DFT results

formula & symmetry & case & functional & remark & result \\
\hline
Mg2TaN3 & C2/m & (010) surface plane, slab thickness = 4.6 Å & LDA & doubtful: it includes the strain energy of another functional's geometry & surface energy 3.94 J/m2 \\
Ti2Ta2Zn & Fmmm & (100) surface plane, slab thickness = 5.2 Å & r²SCAN & - & work function 3.73 eV \\
Ti3Ir & Immm & neutral Ti on the Ir site, 36 atoms/cell & BLYP & - & density of states within about 0.4 eV of the Fermi level 1.167 states/eV per atom \\
inverse Heusler Fe2CoGe & - & - & PBEsol & - & density of states within about 0.4 eV of the Fermi level 0.648 states/eV per atom; spin polarisation near the Fermi level -0.43 %; largest spin moment on one atom 2.616 μB \\
spinel Mg2SiO4 & - & Ir on the Si site, 1 out of 4 & r2SCAN+rVV10 & - & substitution energy 10.09 eV \\
Ga2Al4N3As3 & P3m1 & Se substituting for As (next to 1 Al and 3 Ga), 1 in 9 & r2SCAN+SOC & doubtful: it includes the strain energy of another functional's geometry & substitution energy 0.12 eV \\
LaCu2Bi2S2O4 & C2/m & Cl substituting for S, 1 in 8 & rVV10 & doubtful: it relaxed to a cell whose proportions differ from the given one's by over 8% & substitution energy -1.23 eV \\
Mg4AuCu2Al & C2/m & - & PBEsol & doubtful: the k-mesh, or the interpolation on it, may be too coarse & lattice constant a 8.012 Å; lattice constant b 4.456 Å; lattice constant c 8.004 Å \\
NaCl-type ThN & - & (001) surface plane, slab thickness = 12.8 Å & PBEsol & - & surface energy 1.34 J/m2 \\
Ba4GaO & Pmn21 & neutral vacant O site, 24 atoms/cell & optPBE-vdW & - & density of states within about 0.4 eV of the Fermi level 1.016 states/eV per atom \\
BeAg2SiS4 & I-4 & In on the Si site, 1 out of 5 & PBEsol & - & substitution energy 1.40 eV \\
BaSrPtZn & R3m & - & r²SCAN & - & lattice constant a 4.473 Å; lattice constant c 24.51 Å \\